Calculated properties

dissociation step *CNH2 → *NH2 + *C on the (111) facet of Al3Sc terminated by both Al and Sc by harmonic transition-state theory on optB88-vdW//rev-vdW-DF2 (remark: the same calculation in rev-vdW-DF2 missed its lab check on barriers) -> log10 k_fwd (s⁻¹) at 200 °C 2.1, log10 k_fwd (s⁻¹) at 300 °C 4.1, log10 k_fwd (s⁻¹) at 400 °C 5.6
reaction Me-amd* → CH3NC(CH2)NCH3* + H* on Ru(10-11), Me-amd: N,N'-dimethylacetamidinate by harmonic transition-state theory on r2SCAN+rVV10//rev-vdW-DF2 (remark: the same calculation in rev-vdW-DF2 missed its lab check on barriers) -> log10 k_fwd (s⁻¹) at 200 °C 7.5, log10 k_fwd (s⁻¹) at 300 °C 8.4, log10 k_fwd (s⁻¹) at 400 °C 9.1, base-10 logarithm of the per-site reverse rate constant in s⁻¹ at 300 °C and unit coverages 5.4
CHC* → C2* + H* on the Ni/Si-terminated NiSi(010) surface (lattice parameters b < a < c) by harmonic transition-state theory on rev-vdW-DF2 (remark: this method missed its lab check on barriers; the surface itself rearranges) -> log10 k_fwd (s⁻¹) at 200 °C 3.6, log10 k_fwd (s⁻¹) at 300 °C 5.3, log10 k_fwd (s⁻¹) at 400 °C 6.6, base-10 logarithm of the per-site reverse rate constant in s⁻¹ at 300 °C and unit coverages 7.4
CHCHO + O → CHCO + OH reaction with all species adsorbed on Rh(211) by harmonic transition-state theory on RPBE//rev-vdW-DF2 -> log10 of the forward reaction rate per site in s⁻¹ at unit coverages and 200 °C -4.8, log10 of the forward reaction rate per site in s⁻¹ at unit coverages and 300 °C -1.7, log10 of the forward reaction rate per site in s⁻¹ at unit coverages and 400 °C 0.5, base-10 logarithm of the per-site reverse rate constant in s⁻¹ at 300 °C and unit coverages -5.7